First-principles data

At the HSE level, a (100) film of HfCuSi2 (about 7 Å thick) shows a density of states within about 0.2 eV of the Fermi energy of 0.423 states/eV per atom.